Calculated properties

## reaction of H₃Si-OH with one HF molecule
CCSD(T) at the basis limit results
reaction barrier: 0.856 eV
reaction energy: -0.439 eV

## F₃Si-CF₂CF₃ fragmentation with release of C₂F₄
CCSD(T) at the basis limit results
reaction barrier: 1.989 eV
reaction energy: -0.219 eV

## (H₃SiO)₃Si-OCF fragmentation with release of CO
CCSD(T) at the basis limit results
reaction barrier: 0.619 eV
reaction energy: -2.424 eV

## reaction of F(H₃SiO)₂Si–OSiH₃ with HF and H₂O
ωB97M-V (Psi4, basis: jun-cc-pV(Q+d)Z) results
reaction barrier: 0.126 eV

## (H₃C)₃Si-OCF₃ fragmentation with release of COF₂
CCSD(T) (PySCF, jul-cc-pV(D+d)Z) results
reaction barrier: 1.414 eV

## HF + Si₄O₄ ring reaction (H-terminated ring, H₂Si site)
CCSD(T) at the basis limit results
reaction barrier: 0.832 eV
reaction energy: -0.374 eV